Compound	Space group	System	Method	Remark	Result
(100) MgLaPt surface	P4/nmm	thickness t = 10.5 Å	r²SCAN	-	mean distance to the closest neighbouring atom 2.849 angstrom; slab thickness between the outermost nuclei 8.958 angstrom; minimum nearest-neighbour distance 2.689 angstrom
(001) NbW6Mo5 surface	Immm	thickness t = 6.7 Å	r²SCAN	-	mean distance to the closest neighbouring atom 2.687 angstrom; slab thickness between the outermost nuclei 4.398 angstrom; minimum nearest-neighbour distance 2.671 angstrom
(100) Ba3IrO7 surface	P4/mbm	thickness t = 11.6 Å	r²SCAN	-	mean distance to the closest neighbouring atom 2.151 angstrom; slab thickness between the outermost nuclei 10.47 angstrom; minimum nearest-neighbour distance 1.821 angstrom
TiSn4S5Se5	Cm	2D slab, 1L	r2SCAN+D3(BJ)	-	mean distance to the closest neighbouring atom 2.567 angstrom; vertical distance between the top and bottom atoms 3.216 angstrom; cell length a 3.703 angstrom; b lattice parameter 32.11 angstrom
(100) HfNb2B4 surface	Immm	thickness t = 7.9 Å	r²SCAN	-	mean distance to the closest neighbouring atom 2.046 angstrom; slab thickness between the outermost nuclei 6.447 angstrom; minimum nearest-neighbour distance 1.748 angstrom
TiV2	I4/mmm	(110) surface, 4.3 Å film	r²SCAN	-	mean distance to the closest neighbouring atom 2.336 angstrom; slab thickness between the outermost nuclei 2.106 angstrom; minimum nearest-neighbour distance 2.232 angstrom
(001) Ca2Pd6Ga surface	C2/m	thickness t = 11.7 Å	r²SCAN	-	mean distance to the closest neighbouring atom 2.592 angstrom; slab thickness between the outermost nuclei 9.613 angstrom; minimum nearest-neighbour distance 2.462 angstrom
(001) Pb8Te surface	I4/mmm	thickness t = 5.0 Å	r²SCAN	-	mean distance to the closest neighbouring atom 3.230 angstrom; slab thickness between the outermost nuclei 2.305 angstrom; minimum nearest-neighbour distance 3.187 angstrom
(010) Au4ZnGe surface	Fddd	thickness t = 6.7 Å	PBEsol	-	mean distance to the closest neighbouring atom 2.676 angstrom; slab thickness between the outermost nuclei 4.676 angstrom; minimum nearest-neighbour distance 2.667 angstrom
(110) Ta2WMn surface	P4/mmm	thickness t = 6.6 Å	PBEsol	-	mean distance to the closest neighbouring atom 2.636 angstrom; slab thickness between the outermost nuclei 4.403 angstrom; minimum nearest-neighbour distance 2.550 angstrom
(11-20) La2ZnPtO6 surface	R-3	thickness t = 11.4 Å	HSE06	-	mean distance to the closest neighbouring atom 2.060 angstrom; slab thickness between the outermost nuclei 10.54 angstrom; minimum nearest-neighbour distance 1.926 angstrom
(001) orthorhombic SrSnO3 surface	Pnma	thickness t = 11.4 Å	HSE06	-	mean distance to the closest neighbouring atom 2.110 angstrom; slab thickness between the outermost nuclei 10.56 angstrom; minimum nearest-neighbour distance 1.938 angstrom
(010) NbFeP surface	Pnma	thickness t = 3.6 Å	PBEsol	-	mean distance to the closest neighbouring atom 2.326 angstrom; slab thickness between the outermost nuclei 2.357 angstrom; minimum nearest-neighbour distance 2.294 angstrom
Ti3InN	C2/m	(100) surface, 4.4 Å film	r²SCAN	-	mean distance to the closest neighbouring atom 2.220 angstrom; slab thickness between the outermost nuclei 2.556 angstrom; minimum nearest-neighbour distance 2.031 angstrom
Ca5Ag4Zn	-	film with its surfaces parallel to the (101) planes, ~7 Å thick ({510} of the parent cubic lattice), outermost Ag replaced by Au	PBEsol	-	mean distance to the closest neighbouring atom 2.899 angstrom; vertical distance between the top and bottom atoms 5.822 angstrom; substituent–host NN distance in the slab 2.921 angstrom
(001) Sr5Ca2 surface	C2/c	thickness t = 10.6 Å	r²SCAN	-	mean distance to the closest neighbouring atom 4.054 angstrom; slab thickness between the outermost nuclei 9.942 angstrom; minimum nearest-neighbour distance 3.990 angstrom
(001) BaAs2P surface	C2/m	thickness t = 4.5 Å	HSE06	-	mean distance to the closest neighbouring atom 2.564 angstrom; slab thickness between the outermost nuclei 3.053 angstrom; minimum nearest-neighbour distance 2.271 angstrom
ScZrIn	P63/mmc	(10-10) surface, 17.3 Å film	r²SCAN	-	mean distance to the closest neighbouring atom 2.889 angstrom; slab thickness between the outermost nuclei 16.02 angstrom; minimum nearest-neighbour distance 2.854 angstrom
(100) Ag2GaBO4 surface	I-4	thickness t = 12.1 Å	HSE06	-	mean distance to the closest neighbouring atom 1.711 angstrom; slab thickness between the outermost nuclei 12.28 angstrom; minimum nearest-neighbour distance 1.427 angstrom
(100) Nb2Ti3C5 surface	C2/m	thickness t = 8.9 Å	r²SCAN	-	mean distance to the closest neighbouring atom 2.069 angstrom; slab thickness between the outermost nuclei 7.691 angstrom; minimum nearest-neighbour distance 1.995 angstrom
LaBi2Sb2	Cmcm	(110) surface, 8.8 Å film	PBEsol	-	mean distance to the closest neighbouring atom 3.099 angstrom; slab thickness between the outermost nuclei 8.231 angstrom; minimum nearest-neighbour distance 3.008 angstrom
ScNb2Si2	P4/mbm	(100) surface, 13.7 Å film	r²SCAN	-	mean distance to the closest neighbouring atom 2.567 angstrom; slab thickness between the outermost nuclei 12.33 angstrom; minimum nearest-neighbour distance 2.430 angstrom
(110) Au8Ag3Ga2 surface	Cmmm	thickness t = 13.9 Å	r²SCAN	-	mean distance to the closest neighbouring atom 2.643 angstrom; slab thickness between the outermost nuclei 12.15 angstrom; minimum nearest-neighbour distance 2.487 angstrom
(001) YPdGa surface	Pnma	thickness t = 15.0 Å	r²SCAN	-	mean distance to the closest neighbouring atom 2.667 angstrom; slab thickness between the outermost nuclei 13.84 angstrom; minimum nearest-neighbour distance 2.523 angstrom
(10-10) Al3AsSb2 surface	P6_3mc	thickness t = 3.7 Å	HSE06	-	mean distance to the closest neighbouring atom 2.508 angstrom; slab thickness between the outermost nuclei 2.238 angstrom; minimum nearest-neighbour distance 2.393 angstrom
(001) BaAgI3 surface	C2/m	thickness t = 15.2 Å	HSE06	-	mean distance to the closest neighbouring atom 2.969 angstrom; slab thickness between the outermost nuclei 13.31 angstrom; minimum nearest-neighbour distance 2.800 angstrom
(11-20) MnFe3Ni surface	R3m	thickness t = 8.5 Å	PBEsol	doubtful	mean distance to the closest neighbouring atom 2.381 angstrom; slab thickness between the outermost nuclei 7.586 angstrom; minimum nearest-neighbour distance 2.344 angstrom
SrAu4ZnIn	-	(100) film, about 7 Å thick, with Ag for the outermost Au	PBEsol	-	mean distance to the closest neighbouring atom 2.766 angstrom; vertical distance between the top and bottom atoms 6.171 angstrom; substituent–host NN distance in the slab 2.746 angstrom
Heusler TiPd2Al	Fm-3m	(110) surface, 19.7 Å film	r²SCAN	-	mean distance to the closest neighbouring atom 2.647 angstrom; slab thickness between the outermost nuclei 17.63 angstrom; minimum nearest-neighbour distance 2.565 angstrom
(110) Hf5VRu4 surface	P4/mmm	thickness t = 9.1 Å	r²SCAN	doubtful	mean distance to the closest neighbouring atom 2.716 angstrom; slab thickness between the outermost nuclei 6.951 angstrom; minimum nearest-neighbour distance 2.654 angstrom
Y5GaAl4	P4/mmm	(110) surface, 7.5 Å film	r²SCAN	-	mean distance to the closest neighbouring atom 3.096 angstrom; slab thickness between the outermost nuclei 5.483 angstrom; minimum nearest-neighbour distance 3.049 angstrom
(100) DyCuSb2 surface	P4/nmm	thickness t = 4.3 Å	PBEsol	-	mean distance to the closest neighbouring atom 2.719 angstrom; slab thickness between the outermost nuclei 3.179 angstrom; minimum nearest-neighbour distance 2.574 angstrom